amorphous-phase SiO<sub>2</sub>, θ(F) = 4.1 nm⁻², etch step (*O)SiF3 + CF3(g) → *OCF3 + SiF3(g) (CF3• breaking the last Si-O back bond, from the O side; once the site has reacted with 1 HF), Si site, starting bonds (Å): F 1.56, F 1.56, F 1.57, O 1.60, cell 1.45 nm² by r2SCAN+rVV10 (remark: one patch of a glass that a learned potential made; one site of one small amorphous model; the surface is metastable, as it has a lower form) → zero-point correction to the activation barrier (from the adsorbed state) -0.03 eV, zero-point correction to the transition-state energy (relative to the separated reactants) 0.00 eV, zero-point correction to the adsorption energy before reaction 0.02 eV, zero-point correction to the reaction energy (from the separated reactants to the separated products) 0.01 eV